We ran r2SCAN+rVV10 on Tl3AcSc2Se6 (C2/m) and found that its heat of formation is -1.5 eV per atom.

We ran r2SCAN on Ho5Ir2O12 (C2/m) and found that its heat of formation is -2.9 eV per atom.

We ran r2SCAN+rVV10 on La5SbP4 (C2/m) and found that its heat of formation is -1.7 eV per atom.

We ran r2SCAN on V3SnC (Cmcm) and found that its heat of formation is -0.3 eV per atom.

We ran r2SCAN on Ta4C2SbP (P-6m2) and found that its heat of formation is -0.6 eV per atom.

When Ca2SiO4 (P21/m) is calculated with r2SCAN, the heat of formation is -3.2 eV per atom. Measurements on Ca2SiO4 (larnite, P21/c) find a formation enthalpy of -2307 kJ/mol, or -3.4158 eV/atom (298 K).

When Suzuki-phase Na6FeCl8 is calculated with r2SCAN+U, the heat of formation is -1.9 eV per atom.

We ran r2SCAN on Sc6PtBi2 (P-62m) and found that its heat of formation is -0.8 eV per atom.